DFT results

Task: estimate the Boltzmann equation in PET-MAD (on a structure that the potential relaxed and DFT didn't) result for gallium aluminum bismuth antimonide (GaAlBiSb) (space group #160) (temperature: 300, grain: 50).
Answer: free path beyond which half of the heat is carried at 300 K by the Boltzmann equation in a learned potential 282.6 nm and mean lattice thermal conductivity in grains of 50 nm at 300 K by the Boltzmann equation in a learned potential 5.2 W/(m K)

Task: estimate the Boltzmann equation in PET-OMAD (on a structure that the potential relaxed and DFT didn't) result for beryllium tantalum nitride (Be₂TaN₃) (space group #36) (temperature: 300, grain: 20).
Answer: free path beyond which half of the heat is carried at 300 K by the Boltzmann equation in a learned potential 40.6 nm and mean lattice thermal conductivity in grains of 20 nm at 300 K by the Boltzmann equation in a learned potential 5.5 W/(m K)

Q: What does Boltzmann equation in PET-MAD (on a structure that the potential relaxed and DFT didn't) give for gold indium sulfide (AuInS₂) (space group #166) (temperature: 300)?
A: The free path beyond which half of the heat is carried at 300 K by the Boltzmann equation in a learned potential is 48.6 nm.

Q: What does Boltzmann equation in PET-MAD (on a structure that the potential relaxed and DFT didn't) give for platinum oxide (PtO₂) (space group #227) (temperature: 300)?
A: The free path beyond which half of the heat is carried at 300 K by the Boltzmann equation in a learned potential is 225.9 nm.

Task: estimate the Boltzmann equation in PET-MAD (on a structure that the potential relaxed and DFT didn't) result for CdGaSbS (space group R3m) (temperature: 300, grain: 50).
Answer: free path beyond which half of the heat is carried at 300 K by the Boltzmann equation in a learned potential 147.1 nm and mean lattice thermal conductivity in grains of 50 nm at 300 K by the Boltzmann equation in a learned potential 3.6 W/(m K)

Task: estimate the Boltzmann equation in PET-MAD (on a structure that the potential relaxed and DFT didn't) result for Na2InO2F (space group P-3m1) (temperature: 300).
Answer: free path beyond which half of the heat is carried at 300 K by the Boltzmann equation in a learned potential 16.7 nm

Task: estimate the Boltzmann equation in PET-OMAD (on a structure that the potential relaxed and DFT didn't) result for OPYZn (space group #166) (temperature: 300).
Answer: free path beyond which half of the heat is carried at 300 K by the Boltzmann equation in a learned potential 46.2 nm

Q: What does Boltzmann equation in PET-MAD (on a structure that the potential relaxed and DFT didn't) give for PbZr(AsO4)2 (space group I-4) (temperature: 300)?
A: The free path beyond which half of the heat is carried at 300 K by the Boltzmann equation in a learned potential is 6.3 nm.